| Formula | Space group | Method | Remark | Enthalpy of mixing ΔH_mix from the Pm3̄m end members KZnF₃ and KMgF₃ [meV atom⁻¹] |
|---|---|---|---|---|
| K₂MgZnF₆ | No. 225 | PBE | doubtful: it includes the strain energy of another functional's geometry | 1.108 |